Simulation summary

formula  system  method  remark  result
free-standing (100) slab of polar orthorhombic (Pca21) HfO$_2$ with 6 cation layers  polar axis c, 1×2 cell, bare, doped with 2 La for Hf and 1 O vacancy per 51 Å² cell, dopants in the middle layers  PBEsol on r2SCAN+rVV10 geometries  not checked against measurements; the doped film is only metastable  ΔE$_{sol}$(La) (hex. La$_2$O$_3$ in, monoclinic HfO$_2$ out) 0.855 eV per La; absolute change in vacuum-level offset upon doping 0.73 eV
free-standing (100) slab of polar orthorhombic (Pca21) Hf$_{0.5}$Zr$_{0.5}$O$_2$ with 6 cation layers  polar axis c, Hf and Zr in alternate planes, 1×2 cell, bare, doped with 2 La for Hf and 1 O vacancy per 51 Å² cell, dopants in the middle layers  r2SCAN on r2SCAN+rVV10 geometries  not checked against measurements; the doped film is only metastable  ΔE$_{sol}$(La) (hex. La$_2$O$_3$ in, monoclinic HfO$_2$ out) 0.858 eV per La